Simulation summary

At the DFT (PBEsol) level, O on N's site in a stack of amorphous HfO2 and amorphous SiO2 between TiN(001) electrodes with 1.7 more O per nm² (in the electrode's outer plane at interface 1 (with the amorphous HfO2), at a site bonded to 5 Ti, 8.6×10¹³ per cm²) (remark: one site in one model) shows a Bader partial charge of O of -1.32 e.
According to ωB97M-V//r2SCAN+rVV10 with a CCSD(T) cluster correction, the reaction N-H* + SiMe3(NMe2) → N-SiMe2(NMe2)* + CH4 (first ligand exchange) on β-Si3N4(0001) surface with 6.0 NH2/nm² and 6.0 NH/nm² (1.50 nm² cell) (remark: r2SCAN+rVV10 missed its lab check on barriers) has an activation barrier relative to the adsorbed state of 2.52 eV, a transition-state energy relative to the separated reactants of 1.95 eV, a reverse barrier from the adsorbed products of 3.17 eV and an energetic span δE, max(Ej − Ei) with state j after state i, desorption included of 2.52 eV.
According to r2SCAN+rVV10, GaEt3 adsorbed on Si(100)-(2×1), with one Cl on each dimer atom (coverage 0.85 per nm², intact) (remark: not checked against measurements; at best metastable, as a reacted form is lower in r2SCAN+rVV10) has an adsorption energy, negative when adsorption is favourable of -0.54 eV.
At the PBEsol on HSE06 geometries level, substitutional Hg on the Ga site in IGZO (P2/m) (Ga and Zn ordered in rows, charge 0, spin 1/2, about Cs symmetry, nucleus: In with 6 O at 2.15 to 2.22 Å, 5.67 Å from the atom with the most spin, mean of 2 alike) (remark: the isotropic part lacks core polarization) shows a ¹¹⁵In isotropic hyperfine constant of -21.5 MHz and a b(¹¹⁵In) (A∥ = a + 2b) of 0.68 MHz.
At the PBE0-D3(BJ)//ωB97X-D3(BJ) level, the gas-phase dissociative ionization e⁻ + GaMe2(NH2) → GaMe2 + NH2⁺ + 2 e⁻ (remark: not checked against measurements) shows a thermochemical onset at 0 K of 14.94 eV.
At the r2SCAN+rVV10 level, the reaction Si-CH3 + HCl → Si-Cl + CH4 of one molecule with one Si-CH3 bond in organosilicate glass (SiCOH) with one methyl group to three Si (modelled as Si30C10O55H30) (at one 1.83 Å bond picked as typical, with the attacked Si bonded to 3 O and 1 C, and the leaving C to 3 H and 1 Si at angles of 109°, 111° and 112° to the bond, in the product) (remark: the glass is a bond-switching model) shows a d(Si–Cl) between the attacked atom and the Cl from the molecule of 2.03 angstrom.
At the r2SCAN+rVV10 level, one H2S molecule on free-standing graphene with a six-atom hole (one ring) whose 6 rim atoms are replaced by N (at the transition state for passing through) (remark: the molecule can also react with the sheet) shows a distance between the center of mass and the sheet midplane of 0.28 angstrom, an in-plane c.m. offset from the middle of the defect of 0.12 angstrom, an acute angle between the line from the molecule's S to the mean of its H and the sheet's normal of 21 degrees, a Bader charge q of the molecule of 0.52 e, a shortest interatomic distance between the molecule's hydrogen and the sheet's nitrogen of 1.88 angstrom and a shortest interatomic distance between the molecule's sulfur and the sheet's nitrogen of 2.73 angstrom.
At the r2SCAN meta-GGA level, interstitial N at the coincidence interface of Al-terminated θ-CuAl2(001) with TiN(001) (one solute atom per 0.72 nm², matched at 1:4 surface cells, rotated by 0°, TiN strained by 0.3% and 0.3%) (remark: this method missed its lab check; an idealized interface, with no sites tried inside the TiN) shows a solute-induced change in the work of separation per solute atom in the Rice-Wang model, solute on the TiN side after fracture (negative = embrittling) of 2.44 eV and a ΔW_sep (solute on the TiN fracture surface) of 0.54 J m-2.
According to RPBE on r2SCAN geometries, Ta-site Sn in amorphous Ta50Si20N30 (mean over sites) (remark: not checked against measurements; a learned potential made the glass; some hops end in hardly any well; sites were chosen for an easy hop of the host's atom) has a ΔE‡ for the hop into a neighboring Ta vacancy of 0.63 eV and a ΔEa vs Ta self-diffusion, vacancy hop (barrier difference − binding) of -1.59 eV.
According to LAK on r2SCAN geometries, an O atom (neighbours Zn at 1.90 Å (which has 4 O), Zn at 1.92 Å (4 O), Zn at 2.01 Å (4 O), Zn at 2.08 Å (3 O); 3.35 Å from the defect) at an O vacancy (charge +1; the missing O was bonded to 1 Ga and 2 Zn; nearest metals Zn at 1.7 Å, Ga at 1.9 Å, Zn at 2.5 Å, Zn at 3.4 Å and Zn at 3.4 Å) in amorphous Ga-Zn-O with Ga:Zn = 1:2 (remark: not checked against measurements; a learned potential made the glass; this form is never the stable one in HSE06) has a ¹⁷O isotropic hyperfine coupling constant of -28.6 MHz, a principal ¹⁷O HFCC (smallest in magnitude) of -19.9 MHz, an intermediate-magnitude principal component of the oxygen-17 hyperfine interaction of -20.1 MHz and a principal ¹⁷O hyperfine coupling constant of largest magnitude of -45.8 MHz.
According to r2SCAN+rVV10, Mg(EtCp)2 adsorbed on bare Cu(111) (coverage 0.67 per nm², reacted: split into MgC7H9 (on Cu) and C7H9 (on Cu), 5 Mg-C bonds opened) (remark: this method missed its lab check; other products may be lower) has a reactive adsorption energy relative to the gas-phase molecule (negative = exothermic) of -2.20 eV.
According to r2SCAN+rVV10, an O vacancy near the interface of nitrided SiO2 on Si(001) (5.0 Å into the amorphous SiO2 from interface 1, total charge 0, reaction: Si-Si + H2 → Si-H + H-Si) (remark: one path at one site in one model; not checked against measurements) has a forward barrier height of 2.36 eV, a reverse barrier of 2.19 eV and a reaction energy ΔEr (EFS − EIS) of 0.17 eV.
According to optB88-vdW//rev-vdW-DF2, the reaction Ti(CH3NCH2)(N(CH3)2)* → Ti(N(CH3)2)* + CH3NCH2* on Si/Ti-terminated C54-TiSi2(131) (axes a < b < c) (remark: this method puts whole depositions too far uphill) has a reaction energy relative to isolated adsorbed species, without coadsorbate interactions of 0.96 eV.
According to DFT (PBEsol), interstitial Zr in ZrAl (Cmcm) (remark: the same calculation in r2SCAN missed its lab check on diffusion in compounds; its lowest form is Zr on Al's site plus Al interstitial) has a migration barrier along c of 0.78 eV, a Q∥c (formation plus migration), stoichiometric crystal at 300 °C of 4.11 eV and an Em (∥ c) from the lowest metastable minimum on the path of 0.67 eV.
According to r2SCAN+rVV10, the (110) surface of polar orthorhombic (Pca21) ZrO2 (polar axis c, with water at a chemical potential of -1.5 eV from a free molecule's energy at 0 K, lowest termination found) (remark: not checked against measurements) has a water coverage of 5.4 H2O per nm².
At the optB88-vdW//rev-vdW-DF2 level, dissociation of adsorbed AlH2I into AlH2* and I* on Al-terminated θ-CuAl2(001) (remark: the same calculation in rev-vdW-DF2 missed its lab check) shows an activation energy (Ea) relative to the adsorbed reactant state of 0.01 eV and an apparent activation barrier, referenced to the gas-phase reactant of -1.88 eV.
According to HSE06 on r2SCAN geometries, an O atom (bonded to 3 Ga; 2.61 Å from the defect) at interstitial H (charge +1; as a hydroxyl; nearest metals Ga at 2.3 Å, Ga at 2.6 Å, Ga at 2.7 Å, Ga at 2.8 Å and Ga at 2.9 Å) in Ga2O3 in the amorphous state (remark: such values missed their lab check; a learned potential made the glass; includes a lasting rearrangement of the glass) has a C_Q(¹⁷O) of 5.90 MHz.
At the rev-vdW-DF2//r2SCAN+rVV10 level, the etch step (*O)2SiF2 + HF(g) + HF(g) → (*O)SiF3 + *OH + HF(g) (HF breaking the Si-O back bond, with a second HF as the proton's relay) on silanol-terminated alpha-quartz SiO2 (0001) surface, 9.7 OH nm⁻², all geminal (1.44 nm² cell) (remark: not checked against measurements; a better way to the gas may need less) shows a reaction energy of the product desorption step of 0.34 eV.
At the r2SCAN-D4/SMD//B3LYP-D4 with no outer waters level, the ligand-exchange equilibrium [Ga(H2O)6]³⁺ + C3H5O3⁻ ⇄ [Ga(C3H5O3)(H2O)4]²⁺ + 2 H2O in aqueous medium (ligand, in any protonation state: L-lactate) (remark: the same calculation in ωB97M-V/SMD missed its lab check; the method's mean absolute error on like measurements is 8.8 log units) shows a log stability constant (log₁₀ K) at 25 °C of 12.4.
At the a mean-field microkinetic model on RPBE//rev-vdW-DF2 (worse than guessing on published processes) level, thermal atomic layer deposition of Rh on Rh(111) from Rh(CH2CHCH2)(CO)2 and O2, with Rh(CH2CHCH2)(CO)2 dosed first (doses: 10 Pa for 2 s then 100 Pa for 10 s, with 5 s purges) (remark: this model missed its lab check; the model has no sink for the precursor's carbon, so any that stays limits growth; self-limited growth, with solid C favoured) shows a net Rh atom uptake per ALD cycle at 200 °C of 3.2 atoms/nm².
At the rev-vdW-DF2 level, an ordered monolayer of the phosphonic acid C11H25O3P (R-PO(OH)2 → RPO3H* + H*, R = undecyl, H* on a surface anion) on bare monoclinic HfO2(-111) (remark: this kind of calculation missed its lab check; at one density or more, a proton has passed between the heads, so the equation gives their average form; at one density or more, protons moved, so the layer isn't quite the equation's product) shows a molecular surface concentration (2.29 or 4.58, whichever has the lower energy per molecule) of 2.29 molecules/nm².
At the LC-ωPBE-D3(BJ)/SMD//B3LYP-D4 with no outer waters level, the formation of [TaF4(OH)2]⁻ and H2O from [TaOF3(OH)(H2O)]⁻ and HF in aqueous media (remark: not checked against measurements, and ωB97M-V/SMD's mean absolute error on binding constants is 8.1 log units) shows a log Keq at 25 °C of 11.3.
At the r2SCAN+rVV10//rev-vdW-DF2 level, the surface reaction AlClF2* → AlF2* + Cl* on the Al-terminated γ-TiAl(110) surface (remark: the same calculation in rev-vdW-DF2 missed its lab check; the slab's lower magnetic state isn't used) shows an activation energy (Ea) relative to the adsorbed reactant state of 0.58 eV and an apparent activation barrier, referenced to the gas-phase reactant of -1.90 eV.
At the rev-vdW-DF2 level, an ordered monolayer of the thiol C6H6S (R-SH → RS* + H*, R = phenyl, H* on a surface anion) on clean Cu2O(111) surface (3.23 molecules per nm², 1 per cell) (remark: a non-stoichiometric surface may be more stable; includes a rearrangement of the surface) shows an avg. no. of bonds to substrate of 2 per molecule and an average S–Cu bond length (molecule–surface) of 2.19 angstrom.